DFT results

## HfV2Rh9 (P-3m1), +1.6% biaxial strain in the (0001) plane
DFT-r2SCAN results
cell volume per atom: 14.3 Å3/atom